Calculated properties

[WC] matlockite-type SrFCl in P4/nmm, O substituting for F, 12.5% O: net magnetic moment of the simulation cell (spin only) = 1 μB, largest local magnetic moment (spin contribution) = 0.753 μB